DFT results

Within r2SCAN+rVV10, KBeScTe3 (space group Cmcm, orthorhombic) is found to have an energy spacing of the two uppermost valence bands of 0.16 eV. LaAsO4 (space group I4_1/amd, tetragonal) was studied in r2SCAN meta-GGA, where its energy spacing of the two uppermost valence bands equals 0.00 eV. Within r2SCAN+rVV10, KLi2SbI6 (space group R-3, rhombohedral) is found to have an energy spacing of the two uppermost valence bands of 0.33 eV. Within r2SCAN meta-GGA, arsenopyrite-type FeAsTe is found to have an energy spacing of the two uppermost valence bands of 0.00 eV. Tl2Cu2ThSe4 (space group C2/m) was studied in r2SCAN+rVV10, where its energy spacing of the two uppermost valence bands equals 0.22 eV. Within r2SCAN+rVV10, CsAsSe2 (space group Pbca) is found to have an energy spacing of the two uppermost valence bands of 0.00 eV. Ba2(NO3)(OH)3 (space group P-62m, hexagonal) was studied in r2SCAN meta-GGA, where its energy spacing of the two uppermost valence bands equals 0.13 eV. RuSeS (space group P213) was studied in r2SCAN meta-GGA, where its energy spacing of the two uppermost valence bands equals 0.00 eV. Within r2SCAN+rVV10, C28H10F10 (space group P-1, triclinic) is found to have an energy spacing of the two uppermost valence bands of 0.43 eV. Within r2SCAN meta-GGA, YP3O9 (space group C2221) is found to have an energy spacing of the two uppermost valence bands of 0.00 eV. cubic KSbO3 was studied in r2SCAN meta-GGA, where its energy spacing of the two uppermost valence bands equals 0.00 eV. CoAl3O6 (space group R3, rhombohedral) was studied in r2SCAN+U, where its energy spacing of the two uppermost valence bands equals 0.10 eV. Within r2SCAN meta-GGA, CsSc(CO3)2 (space group C2/c) is found to have an energy spacing of the two uppermost valence bands of 0.00 eV. Within r2SCAN+rVV10, C15H22AlNO (space group P-1, triclinic) is found to have an energy spacing of the two uppermost valence bands of 0.05 eV. Na8As2Po (space group Immm, orthorhombic) was studied in r2SCAN+rVV10, where its energy spacing of the two uppermost valence bands equals 0.13 eV. Within r2SCAN meta-GGA, Na3SrB5O10 (space group P-1, triclinic) is found to have an energy spacing of the two uppermost valence bands of 0.01 eV. Within r2SCAN+rVV10, K2Ag2ThS4 (space group C2/m, monoclinic) is found to have an energy spacing of the two uppermost valence bands of 0.47 eV. Within r2SCAN meta-GGA, LuGaO3 (space group P6_3/mmc, hexagonal) is found to have an energy spacing of the two uppermost valence bands of 0.42 eV. MgGeN2 (space group I-42d) was studied in r2SCAN meta-GGA, where its energy spacing of the two uppermost valence bands equals 0.08 eV. C8H16Br4S2Te (space group P2_1/c, monoclinic) was studied in r2SCAN+rVV10, where its energy spacing of the two uppermost valence bands equals 0.00 eV. Cs2K3TlBr6 (space group C2/m, monoclinic) was studied in r2SCAN+rVV10, where its energy spacing of the two uppermost valence bands equals 0.50 eV. Within r2SCAN+rVV10, TlCuPtCl6 (space group P312, trigonal) is found to have an energy spacing of the two uppermost valence bands of 0.05 eV. ordered NaMg0.5Cd0.5Cl3 (space group R3, rhombohedral) was studied in r2SCAN meta-GGA, where its energy spacing of the two uppermost valence bands equals 0.01 eV. BaAg2Te2 (space group P-3m1) was studied in r2SCAN+rVV10, where its energy spacing of the two uppermost valence bands equals 0.00 eV.